compound; space group; case; method; remark; result; lab value
pyrite-type palladium diselenide; -; (010)-oriented surface, 12.7 Å film; r2SCAN; -; N(E) within ~0.2 eV of EF 0.379 states/eV per atom; -
TaInS2; #187; (11-20)-oriented surface, 6.6 Å film; PBEsol; -; N(E) within ~0.2 eV of EF 0.333 states/eV per atom; -
VPtNi; #44; (010)-oriented surface, 11.0 Å film; PBE; -; N(E) within ~0.2 eV of EF 1.274 states/eV per atom; -
PtNiGeSi; #99; (110)-oriented surface, 7.1 Å film; PBE; -; N(E) within ~0.2 eV of EF 0.360 states/eV per atom; -
V2HfTa2C5; #44; (010)-oriented surface, 8.8 Å film; PBEsol; -; N(E) within ~0.2 eV of EF 0.434 states/eV per atom; -
cubic titanium carbide; -; (110)-oriented surface, 10.7 Å film; PBEsol; -; N(E) within ~0.2 eV of EF 0.355 states/eV per atom; -
MgIr2Si; #225; -; optB88-vdW; -; "N(E) within ~0.2 eV of EF 0.463 states/eV per atom; mean Fermi velocity ⟨vF⟩ 3.100 10⁵ m/s"; -
nickel monoaluminide; -; slab model of the (110) surface, about 14 Å thick, with Mg for the outermost Al; PBEsol; -; N(E) within ~0.2 eV of EF 0.445 states/eV per atom; -
CaNiZnP2; #119; -; PBE; -; N(E) within ~0.2 eV of EF 0.452 states/eV per atom; -
ordered Ta0.5Nb0.5Al3; #12; -; r2SCAN; -; N(E) within ~0.2 eV of EF 0.122 states/eV per atom; -
SrCo2P2; #139; -; r2SCAN; -; "N(E) within ~0.2 eV of EF 0.531 states/eV per atom; spin polarization ratio near the Fermi energy 30.00 %; highest spin magnetic moment among all atomic sites 0.479 Bohr magnetons"; -
TaTiC2; #123; (110)-oriented surface, 8.8 Å film; PBEsol; -; N(E) within ~0.2 eV of EF 0.243 states/eV per atom; -
TaNbP2; P-6m2; -; PBE; -; "N(E) within ~0.2 eV of EF 0.169 states/eV per atom; mean Fermi velocity ⟨vF⟩ 3.715 10⁵ m/s"; -
rock-salt yttrium bismuthide; #225; (110)-oriented surface, 6.6 Å film; PBEsol; -; N(E) within ~0.2 eV of EF 0.496 states/eV per atom; -
Ti2NbCN2; #164; (10-10)-oriented surface, 7.9 Å film; PBEsol; -; N(E) within ~0.2 eV of EF 0.389 states/eV per atom; -
NiFe; #187; -; RPBE; -; "N(E) within ~0.2 eV of EF 0.789 states/eV per atom; mean Fermi velocity ⟨vF⟩ 3.586 10⁵ m/s; spin polarization ratio near the Fermi energy -55.17 %; highest spin magnetic moment among all atomic sites 2.510 Bohr magnetons"; Fe0.5Ni0.5 (alloy, Fm-3m): ordered moment 2.54 μB (single crystal, for Fe, 300 K, disordered, neutron scattering)
silver; #166; (0001)-oriented surface, 21.8 Å film; rev-vdW-DF2; -; N(E) within ~0.2 eV of EF 0.299 states/eV per atom; -
PtCu3; #10; (100)-oriented surface, 4.2 Å film; PBEsol; -; N(E) within ~0.2 eV of EF 0.671 states/eV per atom; -
TiWC2; R-3m; (11-20) surface, 6.0 Å film; LDA; -; N(E) within ~0.2 eV of EF 0.435 states/eV per atom; -
ordered NiGe0.5Si0.5; #26; (010)-oriented surface, 5.6 Å film; PBEsol; -; N(E) within ~0.2 eV of EF 0.618 states/eV per atom; -
V; Im-3m; (110) surface, 10.6 Å film; WC; -; N(E) within ~0.2 eV of EF 1.688 states/eV per atom; -
L12 TaIr3; #221; (111)-oriented surface, 4.5 Å film; optB88-vdW; -; N(E) within ~0.2 eV of EF 1.110 states/eV per atom; -
TiNbO4; #119; (100)-oriented surface, 7.8 Å film; LDA; -; N(E) within ~0.2 eV of EF 0.199 states/eV per atom; -
WGeSi; #107; -; r2SCAN; -; N(E) within ~0.2 eV of EF 0.122 states/eV per atom; -
Au3Cu; #221; (111)-oriented surface, 11.5 Å film; LDA; doubtful; N(E) within ~0.2 eV of EF 0.422 states/eV per atom; -
HfTaC2; #166; (11-20)-oriented surface, 6.4 Å film; PBE; -; N(E) within ~0.2 eV of EF 0.423 states/eV per atom; -
Ge3Si2C; #44; -; PBE+D3; -; N(E) within ~0.2 eV of EF 0.070 states/eV per atom; -
molybdenum; -; slab model of the (111) surface, about 8 Å thick, with W for the outermost Mo; AM05; -; N(E) within ~0.2 eV of EF 0.658 states/eV per atom; -
Au2InSb; P21/m; -; PBE+D3(BJ); doubtful; N(E) within ~0.2 eV of EF 0.397 states/eV per atom; -
δ-titanium nitride; -; -; rev-vdW-DF2; -; "N(E) within ~0.2 eV of EF 0.412 states/eV per atom; mean Fermi velocity ⟨vF⟩ 7.159 10⁵ m/s"; -
Ni3Sn; #194; (0001)-oriented surface, 6.4 Å film; PBE; doubtful; N(E) within ~0.2 eV of EF 1.119 states/eV per atom; -
PtNiAl3; #156; (11-20)-oriented surface, 8.3 Å film; PBE; -; N(E) within ~0.2 eV of EF 0.349 states/eV per atom; -